First-principles data

A Ga atom (bonded to 4 O; 3.38 Å from the defect) at an O vacancy holding one H (charge +1; as H on metal; the missing O was bonded to 1 Ga and 3 Zn; nearest metals Ga at 1.8 Å, Zn at 2.1 Å, Zn at 2.3 Å, Zn at 2.8 Å and Zn at 2.9 Å) in melt-quenched amorphous InGaZnO4 (quench rate 270 K/ps) was studied in r²SCAN (remark: such values missed their lab check; a learned potential made the glass), where its nuclear quadrupole coupling constant C_Q of ⁷¹Ga equals -14.7 MHz and its quadrupole asymmetry parameter η equals 0.89.